Compound & Space group & System & Functional & Remark & Result \\
\hline
Mg3BeGe4P8 & C2 & - & hybrid DFT (HSE06) & - & volume 20.8 Å³ per atom \\
ZrIrPtZn & I-4m2 & (100) surface, 4.1 Å film & DFT (PBEsol) & - & surface energy 2.16 J/m² \\
Ti$_4$GaGeN$_2$ & P-6m2, #187 & tin at the gallium position, substituted fraction x = 1/4 & MACE-MPA-0 (machine-learned potential) & - & substitution energy 0.48 eV \\
NiAs-type titanium monoselenide & P6$_3$/mmc, #194 & gallium at the titanium position, substituted fraction x = 1/18 & HISS & - & density of states within about 0.4 eV of the Fermi level 0.447 states/eV per atom \\
NbSe$_2$Cl$_2$ & P-1, #2 & atomically thin sheet, layer number N = 1 & r2SCAN+D3(BJ) & - & electron affinity 4.12 eV \\
TbAgTe$_2$ & P-42$_1$m, #113 & - & DFT (PBEsol) & not the ground state & volume 28.4 Å³ per atom \\
Fe$_8$Co$_7$Ni & Fmmm, #69 & ruthenium at the cobalt position (site 1 of 4), substituted fraction x = 1/14 & DFT (r2SCAN) & - & lattice constant a 8.069 Å; lattice constant b 8.066 Å; lattice constant c 11.38 Å; mean distance from the doped site to its 8 nearest neighbours 2.507 Å; change in volume per atom 1.159 % \\
(10-10)-oriented SrNiCu$_2$Ga$_4$ surface & R-3m, #166 & t$_{film}$ = 4.7 Å & BEEF-vdW & doubtful: it includes the strain energy of another functional's geometry & surface energy 0.83 J/m² \\
MnFe4PtNi4 & P4mm & (110) surface, 3.6 Å film & SevenNet-l3i5 (machine-learned potential) & - & surface energy 1.49 J/m² \\
InGa$_2$As$_3$ & P1, #1 & lead at the indium position, substituted fraction x = 1/6 & DFT (r2SCAN) & - & lattice constant a 5.846 Å; lattice constant b 7.134 Å; lattice constant c 8.266 Å; mean distance from the doped site to its 4 nearest neighbours 2.756 Å; change in volume per atom 1.594 % \\
KCaSbI$_6$ & P312, #149 & - & MACE-MPA-0+D3(BJ) (machine-learned potential) & - & shear modulus (Hill average) 4.93 GPa; Young's modulus (Hill average) 13.19 GPa; elastic constant C11 22.94 GPa; elastic constant C12 13.06 GPa; elastic constant C13 9.18 GPa; elastic constant C33 16.31 GPa \\
In2Ir2O7 & Fd-3m & - & DFT (PBEsol) & - & density of states within about 0.4 eV of the Fermi level 0.619 states/eV per atom; shear modulus (Hill average) 92.04 GPa; Young's modulus (Hill average) 240.0 GPa; elastic constant C11 333.4 GPa; elastic constant C12 139.3 GPa; elastic constant C44 88.86 GPa \\
Ti3MoGa2 & P4/mmm & (110) surface, 9.0 Å film & HSEsol & doubtful: it includes the strain energy of another functional's geometry & surface energy 2.23 J/m² \\
D019 Fe$_3$Ga & - & gold at the gallium position, substituted fraction x = 1/6 & hybrid DFT (HSE06) & - & density of states within about 0.4 eV of the Fermi level 0.377 states/eV per atom; spin polarisation near the Fermi level -38.18 %; net spin moment of the cell 52.58 μB; largest spin moment on one atom 3.135 μB \\
perovskite CrMn$_2$SbO$_6$ & - & neutral antimony-site vacancy, calculated in a cell of 40 atoms & DFT (r2SCAN) & not the ground state & mean outward shift of the defect site's first shell of neighbours 0.083 Å; largest shift of a host atom 0.847 Å \\
Ca3Fe3Si2SbO14 & P321 & neutral Sb-on-Fe antisite, 46-atom cell & DFT (r2SCAN) & not the ground state & net spin moment of the cell 23 μB; largest spin moment on one atom 3.812 μB \\
CrSnO2 & R-3m & N substituting for O, 1 in 14 & PBEsol+DMFT & - & largest lasting moment of a d shell in the paramagnet 2.937 μB; largest instantaneous moment of a d shell 3.096 μB \\
(110)-oriented HfCu$_2$In surface & Fm-3m, #225 & t$_{film}$ = 8.9 Å & DFT (PBEsol) & - & surface energy 1.66 J/m² \\
NbFeSe$_2$ & P2$_1$/c, #14 & - & r2SCAN+D3(BJ) & - & formation energy -0.63 eV per atom \\
Sr2MgIr4Ge3 & P-4m2 & Zn substituting for Mg, 1 in 4 & DFT (r2SCAN) & - & lattice constant a 4.238 Å; lattice constant c 10.51 Å; mean distance from the doped site to its 4 nearest neighbours 2.511 Å; change in volume per atom -0.415 % \\
Cu3AsS4 & Pmn21 & Fe substituting for Cu (site 1 of 2), 1 in 12 & DFT (PBEsol) & doubtful: the moment doesn't fit the electron count, so bands are partly filled on this k-mesh & density of states within about 0.4 eV of the Fermi level 0.336 states/eV per atom; spin polarisation near the Fermi level -4.06 %; net spin moment of the cell 2.816 μB; largest spin moment on one atom 2.505 μB \\
(100)-oriented Mn$_3$Al$_2$B$_2$ surface & Cmmm, #65 & t$_{film}$ = 5.7 Å & hybrid DFT (HSE06) & doubtful: the cells may differ in a second way, such as a distortion that only some of them made, so their differences needn't come from the stated change & net magnetic moment 1.08 μB per atom \\
V$_2$ZnN & R-3m, #166 & neutral nitrogen-site vacancy, 28-atom supercell, elemental reference states & WC & doubtful: it includes the strain energy of another functional's geometry & formation energy 3.83 eV \\
2H-TaSe2 & P63/mmc & - & OFR2 & - & density of states within about 0.4 eV of the Fermi level 0.656 states/eV per atom \\